{"formula": "bare Nb(110)", "case": "reaction WCl5 → WCl4* + Cl* (dissociative adsorption), 1.23 nm² cell", "xc": "transition-state theory on rev-vdW-DF2//r2SCAN+rVV10", "remark": "r2SCAN+rVV10 missed its lab check on barriers", "lg(k/s⁻¹), adsorbed state → TS, at 100 °C": 11.5, "lg(k/s⁻¹), adsorbed state → TS, at 200 °C": 11.8, "lg(k/s⁻¹), adsorbed state → TS, at 300 °C": 11.9, "lg(k/s⁻¹), adsorbed state → TS, at 400 °C": 12.1}
{"formula": "amorphous In-Ga oxide (In:Ga = 3:1)", "case": "O atom (bonded to 3 In and 1 Ga; 3.74 Å from the defect) at an O vacancy holding two H (charge +2; as one H on metal and a hydroxyl; the missing O was bonded to 3 In and 1 Ga; nearest metals Ga at 2.0 Å, In at 2.1 Å, In at 2.2 Å, In at 2.4 Å and In at 3.6 Å)", "xc": "r2SCAN", "remark": "not checked against measurements; a learned potential made the glass; without the cell's charged background, about 0.2 eV higher per unit of positive charge; with the core hole its sign may differ", "initial-state contribution to the O 1s binding energy shift from the average over O atoms in the defect-free film [eV]": -0.16, "initial-state contribution to the O 1s binding energy shift, referenced to the same atom with no defect present [eV]": 0.05}
{"formula": "HfO2/SiO2 on s-Si0.75Ge0.25(001) (pseudomorphic to Si)", "case": "added O atom (bonded to 1 H at 0.96 Å and 1 Si at 1.67 Å with an angle of 114°; 0.1 Å into the amorphous SiO2 from the Si0.75Ge0.25/SiO2 interface at the channel's upper face) at an O vacancy with added H and OH (charge 0; 0.2 Å into the amorphous SiO2 from the Si0.75Ge0.25/SiO2 interface at the channel's upper face) in a stack", "xc": "PBEsol ΔSCF on HSE06 geometries", "remark": "atoms' shifts narrowly missed their lab check; one small model of the interface; the alloy is an ordered stand-in", "O 1s binding energy shift with respect to the average peak position within the amorphous SiO2 on top of the channel without the defect [eV]": -0.08, "ground-state part of the O 1s core-level binding-energy shift vs. the average line in defect-free a-SiO2 on the channel's upper face [eV]": 0.47, "ΔEFS(O 1s) relative to the mean line in defect-free amorphous SiO2 on the channel's upper face [eV]": -0.55}
{"formula": "beta-Ga2O3", "case": "Ga-site Na, on Ga bonded to 6 O at 2.00 Å on average, magnetization 1 μB per cell at charge -1 and 0 μB per cell at charge -2", "xc": "r2SCAN", "remark": "the host also self-traps holes; such energies were too low in their lab check", "vertical luminescence energy for valence-band hole capture, initial defect charge -2 [eV]": 0.26, "E_abs for hole photoemission to the valence band from q = -1 (vertical) [eV]": 1.24}
{"formula": "(0001) β-Si3N4 bearing 6.0 Si-H bonds and 6.0 NH groups per nm²", "case": "etch step (*N)2(*NH)SiH + HF(g) + NH3(g) → (*N)2(*NH)SiF + H2(g) + NH3(g) (HF replacing H, with NH3 as the proton's relay), periodic slab with a lateral area of 1.50 nm²", "xc": "r2SCAN+rVV10", "remark": "the saddle covers only part of the step", "Si-F distance at the transition state (a bond that the reaction forms) [Å]": 1.68, "N-H distance at the transition state (a bond that the reaction forms) [Å]": 1.01, "H-H distance at the transition state (a bond that the reaction forms) [Å]": 0.97, "fluorine–hydrogen separation in the transition state for the bond that breaks [angstrom]": 2.70, "nitrogen–hydrogen separation in the transition state for the bond that breaks [angstrom]": 1.30, "silicon–hydrogen separation in the transition state for the bond that breaks [angstrom]": 1.66}
{"formula": "wurtzite AlN", "sg": "P63mc", "case": "Ta on Al's site, charge 0, spin 1, about C3v symmetry, nucleus: Ta with 5 N at 2.04 to 2.65 Å, part of the defect and with the most spin", "xc": "PBEsol on HSE06 geometries", "remark": "transition-metal guests' couplings missed their lab check; the orbital term is left out, and may be large; the isotropic part lacks core polarization", "A_dip(¹⁸¹Ta) (A∥ = A_iso + 2A_dip) [MHz]": 24.6}
{"formula": "TiAl3", "sg": "I4/mmm, #139", "case": "one Br atom captured by the Ti monovacancy, Br coordinated by 3 Ti and 9 Al, one Al displaced from its lattice site onto the Ti sublattice", "xc": "r2SCAN", "d_min(Br-Ti) [angstrom]": 2.53, "d_min(Br-Al) [angstrom]": 2.96, "Br offset from the closest perfect-lattice Al position (a vacancy) [angstrom]": 0.10}
{"formula": "bare RuAl(110)", "case": "ordered monolayer of the alkyne C8H6 (R-C≡CH → RCC* + ½ H2, R = phenyl)", "xc": "r2SCAN+rVV10 on rev-vdW-DF2 geometries", "remark": "not checked against measurements; r2SCAN+rVV10's magnetism here may be an artefact; a small difference, which magnifies errors", "energy change per molecule added on taking the packing density from 3.19 to 3.99 per nm² (negative if energy is released) [eV]": -3.0}
{"formula": "MgO", "case": "Cu in an interstitial position, charge state +2, 1 unpaired electron", "xc": "r2SCAN + T-matrix", "remark": "not checked against measurements; the defect's scattering is probably a little low; a charged defect's resonance can depend on the cell's size; leaves out scattering by the defect's spin or reorientation", "first (lowest) phonon-scattering resonance frequency, from phase shifts, whether sharp or broad [THz]": 1.7}
{"formula": "MoBr3 adsorbed on Si-terminated Mo5Si3(110)", "xc": "r2SCAN+rVV10//rev-vdW-DF2", "remark": "the same calculation in rev-vdW-DF2 missed its lab check", "adsorption energy (negative values indicate binding) [eV]": -5.14, "ΔEf (vs. Mo(s), HBr(g), H2(g)) [eV]": -4.70}
{"formula": "gaseous SnCl2(PMe3)", "case": "name: dichloro(trimethylphosphine)tin", "xc": "binary-encounter-Bethe (BEB) theory on G0W0 levels//ωB97X-D3(BJ)", "remark": "not checked against measurements", "total electron-impact ionization cross section at 70 eV [Å²]": 25.1, "total electron-impact ionization cross section at 100 eV [Å²]": 23.6, "total electron-impact ionization cross section at 200 eV [Å²]": 17.8, "total electron-impact ionization cross section at 500 eV [Å²]": 10.0, "total electron-impact ionization cross section at 1000 eV [Å²]": 5.98}
{"formula": "a single Fe adatom on monolayer 1T-PtSe2", "xc": "PBEsol", "remark": "the same calculation in r2SCAN+rVV10 missed its lab check on barriers", "adatom migration barrier for hopping in the most favourable direction [eV]": 0.638}
{"formula": "gaseous MoCl5(OSiMe3)", "case": "name: pentachloro(trimethylsiloxo)molybdenum", "xc": "binary-encounter-Bethe (BEB) theory on G0W0 levels//ωB97X-D3(BJ)", "remark": "not checked against measurements", "total electron-impact ionization cross section at the peak [Å²]": 36.9, "incident electron energy at maximum ionization cross section [eV]": 70}
{"formula": "OH/H-terminated Si0.5Ge0.5(100) (OH on Si and H on Ge of each dimer, alternating sides along the row)", "case": "C atom (in C2H5Zn; bonded to 2 H, C and Zn) of reacted ZnEt2 (split into C2H5Zn (on Ge and O) and C2H5 (on Si)), θ = 0.82 nm⁻²", "xc": "r2SCAN ΔSCF on r2SCAN+rVV10 geometries", "remark": "its lab check passed, but had no case like this; one random arrangement of the alloy; other products may be lower", "EB(C 1s) (adsorbate-free surface E_vac = 0, calibrated to one experimental line) [eV]": 288.28}
{"formula": "cleavage of cyclo[CH(SiCl3)CHCHCHCH]* to cyclo[CH(SiCl2)CHCHCHCH]* + Cl* on HfSi(210), Si termination, with axis lengths b < c < a", "xc": "optB88-vdW//rev-vdW-DF2", "remark": "the same calculation in rev-vdW-DF2 missed its lab check", "energy barrier for the surface reaction from the adsorbed initial state [eV]": 0.43, "apparent activation barrier, referenced to the gas-phase reactant [eV]": -0.83}
{"formula": "β-Ga2O3 (space group C2/m) doped with 6.3×10²⁰ cm⁻³ Se substituting for 1.11% of the O", "case": "periodic neutral doping, site next to 3 Ga atoms (1 tetrahedral), host r2SCAN lattice, without spin-orbit coupling", "xc": "TASK on r2SCAN geometries", "remark": "not checked against measurements", "M_rms·V_cell for dopant scattering of electrons (q = 0.56 Å⁻¹, states 0.92 eV from Ec) [eV Å³]": 22}
{"formula": "InAlP2 (space group P-4m2) with 12.5% of the Al atoms replaced by C (1.4×10²¹ cm⁻³)", "case": "ordered alloy host, neutral dopants in a periodic supercell, lattice fixed at undoped r2SCAN values, Cs site, without spin-orbit coupling", "xc": "LAK on r2SCAN geometries", "remark": "not checked against measurements; another form is close in energy, and other methods may prefer it; the valence band edge is ill-defined", "computed band center of the lowest spin-majority impurity band in the band gap, measured from the valence band maximum [eV]": 0.58, "computed onset of the lowest majority-spin impurity band in the gap relative to E_VBM [eV]": 0.45, "computed lowest majority-spin in-gap IB top above the VBM [eV]": 0.68, "occupancy of the lowest majority-spin impurity band in the band gap [%]": 100, "C site-projected fraction of the lowest majority-channel impurity band in the gap [%]": 30, "C-neighbor weight of the lowest impurity band in the majority-spin gap [%]": 29}
{"formula": "S_N centre near the interface of Al2O3-capped GaN(0001)", "case": "depth 4.1 Å in the GaN, Ga-polar (0001) face against Al2O3, interface 1", "xc": "HSE06", "remark": "one site in one model; shallow levels aren't counted", "stable charge state across the GaN band gap [e]": 1}
{"formula": "hydroxylated rutile SnO2(110) with 4.7 terminal OH and 4.7 bridging OH per nm²", "case": "reaction O-H* + Sn(NEtMe)4 → O-Sn(NEtMe)3* + HNEtMe (first ligand exchange), 1.29 nm² slab cell", "xc": "r2SCAN+rVV10", "remark": "not checked against measurements; sensitive to the slab's thickness", "energy change from the separated reactants to the separated products, at the energetically preferred site found [eV]": -1.25}
{"formula": "clean (111) surface of aluminum", "case": "band of the rock of CH2 bonded to C and Ru (mixed with the rock of CH3 bonded to C; twist of CH2 bonded to C and Ru; the lower in wavenumber of 2 such; one mode per cell) at the reacting site after the step Ru(dmbd)(CO)3 → Ru(dmbd)(CO)2* + CO* (dmbd = 2,3-dimethylbutadiene), lateral cell size 1.1 nm²", "xc": "r2SCAN+rVV10", "remark": "the product may have lower forms", "band composition (share of the assigned motion) [%]": 26}
{"formula": "subsurface interstitial O under the Al/Co-terminated CoAl(110) surface", "case": "the most weakly bound atom of an adsorbed layer of 4.4 O atoms/nm² (3 per cell), with the others left on the surface, most stable site 2.15 to 4.3 Å deep", "xc": "r2SCAN+rVV10 on rescaled rev-vdW-DF2 geometries", "remark": "the same calculation in rev-vdW-DF2 missed its lab check on pure metals; the slab may have a lower magnetic state; magnetic, but relaxed without spin", "energy relative to adsorbed O [eV]": 3.43}
{"formula": "gallium zinc oxide (amorphous, 1 Ga per 1 Zn)", "case": "Zn atom (bonded to 4 O at 1.92 to 1.98 Å), pristine structure from quench run 8", "xc": "r2SCAN", "remark": "such values missed their lab check; a learned potential made the glass", "QCC C_Q for Zn-67 [MHz]": 13.9, "quadrupole asymmetry parameter η": 0.52}
{"formula": "indium gallium oxide (amorphous, 1 In per 5 Ga)", "case": "O atom (neighbours Ga at 1.88 Å (which has 4 O), Ga at 1.98 Å (5 O), Ga at 2.18 Å (5 O)), pristine, quenched model 4, 1 eV broadening, energies calibrated against the measured ZnO peak", "xc": "r2SCAN with half a core hole", "remark": "not checked against measurements; a learned potential made the glass", "O K-edge XANES peak height (absolute cross section, peak 1 of 2) [Mb]": 1.29, "cross section at the 2nd of 2 maxima in the O K-edge NEXAFS [Mb]": 1.05}
{"formula": "the reaction SiH4* → SiH3* + H* on Ni/Si-terminated NiSi(111) precovered with 1.3 iPr-amd per nm²", "case": "1.54 nm² cell, iPr-amd: N,N'-diisopropylacetamidinate", "xc": "r2SCAN+rVV10//rev-vdW-DF2", "remark": "the same calculation in rev-vdW-DF2 missed its lab check on clean surfaces' barriers; any barrier to entering the layer is left out; no saddle was found on the path; the top lies below the separated reactants or products", "apparent activation energy along the proposed path, relative to the reactant in the gas phase [eV]": -0.52}